Simulation summary

According to HISS, FeMnB2 in #38 (biaxially strained by +4.5% in the (001) plane, cell otherwise fixed) has a density of states within about 0.2 eV of the Fermi energy of 0.248 states/eV per atom, a spin polarization ratio near the Fermi energy of 3.34 %, a highest spin magnetic moment among all atomic sites of 3.631 μB, an E(ε) − E(0) of 32.51 meV/atom and an average of the two in-plane principal stresses (tension taken as positive) of 11.78 GPa.
At the SCAN+rVV10 level, NiTiSi4 in #166 shows a density of states within about 0.2 eV of the Fermi energy of 0.321 states/eV per atom.
According to WC, ScLa4 in #166 (at a pressure of 1 GPa) has a density of states within about 0.2 eV of the Fermi energy of 1.676 states/eV per atom.
According to r2SCAN+rVV10, Ga5Rh4Ru in #123 has a density of states within about 0.2 eV of the Fermi energy of 0.263 states/eV per atom.
At the r2SCAN+rVV10 level, Rh3Ti5 in #229 shows a density of states within about 0.2 eV of the Fermi energy of 1.130 states/eV per atom.
At the r2SCAN meta-GGA level, Ga2SbBi in I-42d (on the lattice of In2SbBi) shows a density of states within about 0.2 eV of the Fermi energy of 0.068 states/eV per atom.
At the HSE06 hybrid DFT level, TaHf2ZrN4 in #10 (constrained to the ZrTi2TaN4 lattice) shows a density of states within about 0.2 eV of the Fermi energy of 0.304 states/eV per atom.
At the r2SCAN meta-GGA level, Al3InN3Sb in #6 shows a density of states within about 0.2 eV of the Fermi energy of 0.142 states/eV per atom.
According to GGA-PBEsol, CoMo2B2 in #71 (biaxially strained by +1% in the (001) plane, cell otherwise fixed) has a density of states within about 0.2 eV of the Fermi energy of 0.536 states/eV per atom, an E(ε) − E(0) of 4.876 meV/atom and an average of the two in-plane principal stresses (tension taken as positive) of 7.608 GPa.
According to MS-PBEl, Ir3CoW2 in #166 (remark: not the ground state) has a density of states within about 0.2 eV of the Fermi energy of 1.076 states/eV per atom, a spin polarization ratio near the Fermi energy of -32.41 % and a highest spin magnetic moment among all atomic sites of 1.334 μB.
According to DFT-LDA, Ge3Se in #63 has a density of states within about 0.2 eV of the Fermi energy of 0.442 states/eV per atom.
According to HLE17, Bi2CoO6 in #162 (+2.4% axial strain in the [0001] direction) has a density of states within about 0.2 eV of the Fermi energy of 0.164 states/eV per atom, a spin polarization ratio near the Fermi energy of -96.10 % and a highest spin magnetic moment among all atomic sites of 2.669 μB.
At the BEEF-vdW level, Al4IrPdLa2 in #38 shows a density of states within about 0.2 eV of the Fermi energy of 0.760 states/eV per atom.
According to GGA-PBEsol, CoFe2Ge in #123 (constrained to the Fe2SiGe lattice) has a density of states within about 0.2 eV of the Fermi energy of 1.287 states/eV per atom, an average Fermi velocity of 1.810 10⁵ m/s, a spin polarization ratio near the Fermi energy of -48.58 % and a highest spin magnetic moment among all atomic sites of 1.613 μB.
According to HSE06 hybrid DFT, HfPdGe in P63mc has a density of states within about 0.2 eV of the Fermi energy of 0.203 states/eV per atom.
According to rVV10, 2H-tantalum(IV) selenide ([1-100]–[0001] shear strain: +1.12%) has a density of states within about 0.2 eV of the Fermi energy of 0.866 states/eV per atom, an E(ε) − E(0) of 0.063 meV/atom and a tangential stress of 0.077 GPa.
At the DFT-LDA level, GaCuRhMg in #216 (constrained to the MgRhPdGa lattice) shows a density of states within about 0.2 eV of the Fermi energy of 0.438 states/eV per atom and an average Fermi velocity of 7.287 10⁵ m/s.
At the GGA-PBEsol level, TiZrAs2O in #12 shows a density of states within about 0.2 eV of the Fermi energy of 0.228 states/eV per atom.
At the r2SCAN-L level, NiRuW2 in #25 (uniaxial [001] strain of +2%, laterally clamped) (remark: doubtful: the average over energy may be far from the value at the Fermi level itself, and can even change the other way) shows a density of states within about 0.2 eV of the Fermi energy of 0.978 states/eV per atom.
At the r2SCAN+SOC level, CuHf2H2 in #139 shows a density of states within about 0.2 eV of the Fermi energy of 0.612 states/eV per atom.
According to r2SCAN meta-GGA, IrW7 in #12 has a density of states within about 0.2 eV of the Fermi energy of 0.682 states/eV per atom.
At the GGA-PBEsol level, InCu2Au in #123 (constrained to the AuAg2In lattice) shows a density of states within about 0.2 eV of the Fermi energy of 0.316 states/eV per atom and an average Fermi velocity of 10.77 10⁵ m/s.
At the DFT-LDA level, InZr2C in #166 shows a density of states within about 0.2 eV of the Fermi energy of 0.301 states/eV per atom and an average Fermi velocity of 5.202 10⁵ m/s.
According to optB88-vdW, Sn2Si3C4Ge in #160 has a density of states within about 0.2 eV of the Fermi energy of 0.115 states/eV per atom.
According to optB86b-vdW, ZrNb2WP4 in Pmm2 has a density of states within about 0.2 eV of the Fermi energy of 0.385 states/eV per atom.
According to DFT-LDA, Pd2PtAg in #123 (remark: doubtful) has a density of states within about 0.2 eV of the Fermi energy of 1.019 states/eV per atom and an average Fermi velocity of 3.350 10⁵ m/s.
According to MS-B86bl, TiNbGe2Si2 in C2 has a density of states within about 0.2 eV of the Fermi energy of 0.287 states/eV per atom.
At the HSE06 hybrid DFT level, AuPt2Y2 in #71 (remark: doubtful: the average over energy may be far from the value at the Fermi level itself, and can even change the other way) shows a density of states within about 0.2 eV of the Fermi energy of 0.352 states/eV per atom.
At the HSE06 hybrid DFT level, NbW7 in P4/mmm (remark: doubtful) shows a density of states within about 0.2 eV of the Fermi energy of 0.310 states/eV per atom.
According to GGA-PBEsol, PdPt6Ti in #123 (at a pressure of 10 GPa) has a density of states within about 0.2 eV of the Fermi energy of 0.871 states/eV per atom.
At the r2SCAN meta-GGA level, In2MgBaGe in #44 shows a density of states within about 0.2 eV of the Fermi energy of 0.311 states/eV per atom, an intraband plasma frequency ωp (isotropic average) of 2.407 eV and a (ρλ)_avg over directions of 45.40 10⁻¹⁶ Ω m².
At the optB88-vdW level, AgIrPt2 in #47 shows a density of states within about 0.2 eV of the Fermi energy of 1.356 states/eV per atom and an average Fermi velocity of 2.520 10⁵ m/s.